Computed values

Q: What does HISS give for an N vacancy near the interface of SiO2 on Si3N4 (model 2) (0.0 Å into the a-Si3N4 from interface 1) (remark: one site in one model; the defect moves or rebonds away from this site; includes a wider rearrangement of the stack; its rebonding leaves an atom further out short of a bond; an unsure charge correction; the same calculation in HSE06 missed its lab check)?
A: The Fermi level above the amorphous Si3N4 VBM at which charge states +3 and +1 have equal formation energy is 1.24 eV.

Task: estimate the r2SCAN result for chlorine on the oxygen site (Cl_O) in Cu2O (Pn-3m) (overall spin moment 1 μB when the defect charge is 0, 0 μB when it is -1, metastable arrangement when it is 0) (remark: it has rearranged away from the named sites; one charge is never the lowest (negative U)).
Answer: mass-weighted atomic displacement between the relaxed 0 and -1 charge states 4.37 amu^½ Å and largest atom displacement on changing charge state, 0/-1 0.28 Å